orthorhombic Cu5 Mg7 Y1 in Imm2 / r2SCAN / mean Bader basin volume (Y): 18.7 Å³ / mean Bader basin volume (Mg): 8.6 Å³ / mean Bader basin volume (Cu): 29.7 Å³